DFT results

crystal & space group & case & functional & remark & result \\
\hline
Zr3NbGa2C2 & P3m1 & - & PBEsol & - & lowest optical phonon at the zone centre (negative if imaginary) 72.35 cm⁻¹ \\
Cs2ZrCl4Br2 & C2/m & (001) surface, 12.2 Å film & r2SCAN & - & electron affinity 3.10 eV \\
MgRh2In & Fm-3m & Pt_Rh, 1 of 16 replaced & PET-OMAD-S (machine-learned potential) & - & substitution energy -0.44 eV \\
Ni2Se3S & - & atomically thin sheet & HSE06 & - & ionization energy 5.39 eV \\
Hf2ZrTaFe8 & P3m1 & Y_Hf (next to 12 Fe, 3 Hf and 1 Ta), 25% Y-doped & MVS & - & density of states within about 0.4 eV of the Fermi level 0.545 states/eV per atom; spin polarisation near the Fermi level 14.39 %; net spin moment of the cell 31.41 μB; largest spin moment on one atom 2.658 μB \\
Fe2Co2PtNi3 & Pmm2 & neutral v_Pt, 32-atom cell, μ_i = μ_i(pure element) & PET-OMat-S (machine-learned potential) & - & formation energy 2.15 eV \\
Zr2Co2Al & Immm & - & EAM (force field) & - & lowest optical phonon at the zone centre (negative if imaginary) 38.68 cm⁻¹ \\
BaSrMgPd & R3m & (11-20) face, 6.9-Å-thick slab & r²SCAN+SOC & - & surface energy 0.52 J/m2 \\
Sc5As2Se2 & Cmce & substitutional vanadium on the Sc site (next to 4 As and 2 Se), 1 of 20 replaced & PBEsol & - & substitution energy 1.34 eV \\
Co5Ga4Al & P4/mmm & - & r2SCAN & - & density of states within about 0.2 eV of the Fermi level 0.546 states/eV per atom \\
CaSc2Pd2 & P4/mbm & - & r²SCAN+SOC & - & density of states within about 0.4 eV of the Fermi level 0.784 states/eV per atom \\
WMo4Se10 & Cm & - & HSE06+D3(BJ) & doubtful: it includes the strain energy of another functional's geometry & formation energy -0.71 eV/atom \\
Ti4N3 & R-3m & - & MEAM (force field) & - & volume 10.6 Å³/atom \\
MgIn8 & I4/mmm & (001) surface, 4.9 Å film & PBEsol & - & density of states within about 0.2 eV of the Fermi level 0.694 states/eV per atom \\
D019 Fe3Sn & P63/mmc & Cd substituting for Fe, 1 in 18 & r2SCAN & - & lattice constant a 5.557 Å; lattice constant c 4.378 Å; mean distance from the doped site to its 12 nearest neighbours 2.794 Å; change in volume per atom 3.373 % \\
CaMgCu & P2_1/c & (110) face, 8.3-Å-thick slab & MS-PBEl & - & density of states within about 0.2 eV of the Fermi level 0.576 states/eV per atom \\
MgCd3Se2Te2 & Cmm2 & Sb substituting for Cd (site 1 of 2), 1 in 12 & LDA & - & net spin moment of the cell 0.926 μB; largest spin moment on one atom 0.210 μB \\
rock-salt YBi & Fm-3m & - & PBEsol & - & volume 30.3 Å³/atom \\
Ir4Si5 & P21/m & Cd substituting for Ir (next to 3 Ir and 7 Si), 1 in 16 & PBEsol & - & density of states within about 0.4 eV of the Fermi level 0.175 states/eV per atom \\
MgInSnBi & P4mm & (110) face, 12.2-Å-thick slab & HSE06 & doubtful: the cells may differ in a second way, such as a distortion that only some of them made, so their differences needn't come from the stated change & work function 3.99 eV \\
Al3B5N5P3 & Cm & neutral B_i, 32-atom simulation cell & r²SCAN+D3(BJ) & - & largest shift of a host atom 1.103 Å \\
Zr4FeGa & P4/mcc & (110) face, 9.1-Å-thick slab & N12 & - & work function 2.89 eV \\
TiCoGe & P31m & Cd_Ti, 1 of 9 replaced & PBEsol & - & lattice constant a 6.110 Å; lattice constant c 3.736 Å; mean distance from the doped site to its 15 nearest neighbours 2.884 Å; change in volume per atom 1.301 % \\
La2NSeF & C2/m & (010) face, 8.1-Å-thick slab & r2SCAN & - & ionization energy 4.03 eV \\
In2TeSe & P-3m1 & - & r²SCAN+D3(BJ) & - & mean electron effective mass 0.10 m_e \\
MgB4 & Pnma & (001) surface, 3.7 Å film & r2SCAN & - & surface energy 2.28 J/m2 \\
Hf2ZrNi3PdAs4 & Cm & - & optB88-vdW & doubtful: it includes the strain energy of another functional's geometry & formation energy -0.64 eV/atom \\
VTaNbC3 & P3m1 & - & PBEsol & - & density of states within about 0.4 eV of the Fermi level 0.414 states/eV per atom \\
La3BiS2 & P-3m1 & (11-20) surface, 8.6 Å film & r2SCAN & - & density of states within about 0.2 eV of the Fermi level 0.608 states/eV per atom \\
Cr3N & P6322 & - & mBEEF & doubtful: it includes the strain energy of another functional's geometry & formation energy 0.07 eV/atom \\
HfNb2C2 & C2/m & Zr_Hf, 1 of 7 replaced & PBEsol & - & substitution energy 0.01 eV \\
CaPb2Te3 & Immm & (010) surface, 6.4 Å film & PBEsol & - & electron affinity 3.14 eV \\